crystal & theory & remark & result \\
\hline
junction between La$_{0.5}$Y$_{0.5}$Sc$_{0.5}$In$_{0.5}$O$_{3}$ and SrHfO$_{3}$ (substrate: SrHfO$_{3}$(001)) & a dielectric-dependent hybrid+SOC & this method failed a lab check: barrier for electrons & conduction-band edge of SrHfO$_{3}$ above that of La$_{0.5}$Y$_{0.5}$Sc$_{0.5}$In$_{0.5}$O$_{3}$ -0.289 eV \\
junction between GaP$_{1-x}$Sb$_{x}$ (x = 0.8125) and InAs$_{1-x}$P$_{x}$ (x = 0.5625) (substrate: Al$_{0.0625}$Ga$_{0.9375}$Sb(001)) & HSE06+SOC & - & conduction-band edge of InAs$_{0.4375}$P$_{0.5625}$ above that of GaP$_{0.1875}$Sb$_{0.8125}$ -0.431 eV; valence-band edge of GaP$_{0.1875}$Sb$_{0.8125}$ above that of InAs$_{0.4375}$P$_{0.5625}$ 0.615 eV; computed band gap of GaP$_{0.1875}$Sb$_{0.8125}$ 0.454 eV; computed band gap of InAs$_{0.4375}$P$_{0.5625}$ 0.638 eV \\
junction between MgSe and Zn$_{0.375}$Cd$_{0.625}$S$_{0.4375}$Se$_{0.5625}$ (substrate: InP(001)) & HSE06+SOC & - & conduction-band edge of Zn$_{0.375}$Cd$_{0.625}$S$_{0.4375}$Se$_{0.5625}$ above that of MgSe -1.005 eV; valence-band edge of MgSe above that of Zn$_{0.375}$Cd$_{0.625}$S$_{0.4375}$Se$_{0.5625}$ -0.654 eV; computed band gap of MgSe 3.524 eV; computed band gap of Zn$_{0.375}$Cd$_{0.625}$S$_{0.4375}$Se$_{0.5625}$ 1.864 eV \\
junction between β-(Al$_{x}$Ga$_{1-x}$)$_{2}$O$_{3}$ (x = 0.125) and β-(Al$_{x}$Ga$_{1-x}$)$_{2}$O$_{3}$ (x = 0.75) (substrate: β-Al$_{0.25}$Ga$_{1.75}$O$_{3}$(010)) & a dielectric-dependent hybrid+SOC & - & conduction-band edge of β-Al$_{1.5}$Ga$_{0.5}$O$_{3}$ above that of β-Al$_{0.25}$Ga$_{1.75}$O$_{3}$ 1.218 eV; computed band gap of β-Al$_{0.25}$Ga$_{1.75}$O$_{3}$ 5.310 eV; computed band gap of β-Al$_{1.5}$Ga$_{0.5}$O$_{3}$ 6.705 eV \\
junction between Mg$_{x}$Zn$_{1-x}$O (x = 0.0625) and Mg$_{x}$Zn$_{1-x}$O (x = 0.1875) (substrate: ZnO(0001)) & HSE06+SOC & - & conduction-band edge of Mg$_{0.1875}$Zn$_{0.8125}$O above that of Mg$_{0.0625}$Zn$_{0.9375}$O 0.160 eV; computed band gap of Mg$_{0.0625}$Zn$_{0.9375}$O 2.606 eV; computed band gap of Mg$_{0.1875}$Zn$_{0.8125}$O 2.857 eV \\
junction between β-(Al$_{x}$Ga$_{1-x}$)$_{2}$O$_{3}$ (x = 0.125) and β-Al$_{0.25}$In$_{0.25}$Ga$_{1.5}$O$_{3}$ (substrate: β-Al$_{0.25}$Ga$_{1.75}$O$_{3}$(010)) & a dielectric-dependent hybrid+SOC & - & conduction-band edge of β-Al$_{0.25}$In$_{0.25}$Ga$_{1.5}$O$_{3}$ above that of β-Al$_{0.25}$Ga$_{1.75}$O$_{3}$ -0.254 eV; computed band gap of β-Al$_{0.25}$Ga$_{1.75}$O$_{3}$ 5.310 eV; computed band gap of β-Al$_{0.25}$In$_{0.25}$Ga$_{1.5}$O$_{3}$ 5.039 eV \\
junction between Al$_{x}$Ga$_{1-x}$As (x = 0.8125) and In$_{0.5625}$Al$_{0.4375}$As$_{0.125}$P$_{0.875}$ (substrate: GaAs(001)) & HSE06+SOC & - & conduction-band edge of In$_{0.5625}$Al$_{0.4375}$As$_{0.125}$P$_{0.875}$ above that of Al$_{0.8125}$Ga$_{0.1875}$As 0.030 eV; valence-band edge of Al$_{0.8125}$Ga$_{0.1875}$As above that of In$_{0.5625}$Al$_{0.4375}$As$_{0.125}$P$_{0.875}$ 0.126 eV; computed band gap of Al$_{0.8125}$Ga$_{0.1875}$As 1.967 eV; computed band gap of In$_{0.5625}$Al$_{0.4375}$As$_{0.125}$P$_{0.875}$ 2.124 eV \\
Ge/Zn0.6875Cd0.3125S0.8125Se0.1875 on Ge(110) & HSE06+SOC & this method failed a lab check: barrier for electrons & conduction-band edge of Zn$_{0.6875}$Cd$_{0.3125}$S$_{0.8125}$Se$_{0.1875}$ above that of Ge -0.146 eV \\
junction between AlSb and Al$_{x}$Ga$_{1-x}$Sb (x = 0.5) (substrate: InAs(110)) & HSE06+SOC & - & conduction-band edge of Al$_{0.5}$Ga$_{0.5}$Sb above that of AlSb -0.028 eV; valence-band edge of AlSb above that of Al$_{0.5}$Ga$_{0.5}$Sb -0.215 eV; computed band gap of AlSb 1.362 eV; computed band gap of Al$_{0.5}$Ga$_{0.5}$Sb 1.118 eV \\
junction between InP and MgS$_{1-x}$Se$_{x}$ (x = 0.375) (substrate: InP(110)) & HSE06+SOC & this method failed a lab check: barrier for electrons & conduction-band edge of MgS$_{0.625}$Se$_{0.375}$ above that of InP 0.750 eV \\
junction between Al$_{x}$Ga$_{1-x}$As (x = 0.125) and ZnS$_{1-x}$Te$_{x}$ (x = 0.4375) (substrate: GaAs(110)) & HSE06+SOC & this method failed a lab check: barrier for electrons & conduction-band edge of ZnS$_{0.5625}$Te$_{0.4375}$ above that of Al$_{0.125}$Ga$_{0.875}$As 0.269 eV \\
junction between AlAs$_{1-x}$Sb$_{x}$ (x = 0.5) and Al$_{0.375}$Ga$_{0.625}$As$_{0.375}$Sb$_{0.625}$ (substrate: InP(001)) & HSE06+SOC & - & conduction-band edge of Al$_{0.375}$Ga$_{0.625}$As$_{0.375}$Sb$_{0.625}$ above that of AlAs$_{0.5}$Sb$_{0.5}$ 0.027 eV; valence-band edge of AlAs$_{0.5}$Sb$_{0.5}$ above that of Al$_{0.375}$Ga$_{0.625}$As$_{0.375}$Sb$_{0.625}$ -0.430 eV; computed band gap of AlAs$_{0.5}$Sb$_{0.5}$ 1.566 eV; computed band gap of Al$_{0.375}$Ga$_{0.625}$As$_{0.375}$Sb$_{0.625}$ 1.163 eV \\
GaAs0.375P0.625/Cd0.5Mg0.5S on GaAs(110) & HSE06+SOC & this method failed a lab check: barrier for electrons & conduction-band edge of Cd$_{0.5}$Mg$_{0.5}$S above that of GaAs$_{0.375}$P$_{0.625}$ -0.287 eV \\
In0.3125Al0.6875P/Al0.125Ga0.875As on AlAs(001) & HSE06+SOC & - & conduction-band edge of Al$_{0.125}$Ga$_{0.875}$As above that of In$_{0.3125}$Al$_{0.6875}$P 0.060 eV; valence-band edge of In$_{0.3125}$Al$_{0.6875}$P above that of Al$_{0.125}$Ga$_{0.875}$As -0.711 eV; computed band gap of In$_{0.3125}$Al$_{0.6875}$P 2.060 eV; computed band gap of Al$_{0.125}$Ga$_{0.875}$As 1.409 eV \\
Al0.75Ga0.25P/GaAs0.3125P0.6875 on GaP(001) & HSE06+SOC & - & conduction-band edge of GaAs$_{0.3125}$P$_{0.6875}$ above that of Al$_{0.75}$Ga$_{0.25}$P 0.444 eV; valence-band edge of Al$_{0.75}$Ga$_{0.25}$P above that of GaAs$_{0.3125}$P$_{0.6875}$ -0.712 eV; computed band gap of Al$_{0.75}$Ga$_{0.25}$P 2.206 eV; computed band gap of GaAs$_{0.3125}$P$_{0.6875}$ 1.939 eV \\
junction between PbZr$_{x}$Hf$_{1-x}$O$_{3}$ (x = 0.25) and LaSc$_{x}$Y$_{1-x}$O$_{3}$ (x = 0.25) (substrate: LaSc$_{0.25}$Y$_{0.75}$O$_{3}$(001)) & a dielectric-dependent hybrid+SOC & this method failed a lab check: barrier for electrons & conduction-band edge of LaSc$_{0.25}$Y$_{0.75}$O$_{3}$ above that of PbZr$_{0.25}$Hf$_{0.75}$O$_{3}$ 2.946 eV \\